Calculations on AsBi3Se2Te4 [Imm2] (on the lattice of InBi3Se2Te4) with r2SCAN meta-GGA yield a nearest-neighbor distance averaged over all atoms of 2.994 Å and an average As-site bond length (6 nearest neighbors) of 3.103 Å.